Calculated properties

W₃TaSe₈ [Pmm2, #25] by DFT (r2SCAN) (remark: doubtful: it includes the strain energy of another functional's geometry) -> formation energy per atom -0.65 eV/atom
MoTiSi₄ [F222, #22] by r²SCAN+rVV10 (remark: doubtful: it includes the strain energy of another functional's geometry) -> formation energy per atom -0.49 eV/atom
WCrN₂ [P6̄2m, #189] by rSCAN (remark: doubtful: it includes the strain energy of another functional's geometry) -> formation energy per atom -0.51 eV/atom
GaCrMo₃Hf₉ [P6₃/mmc, #194] by DFT (PBE) -> formation energy per atom -0.14 eV/atom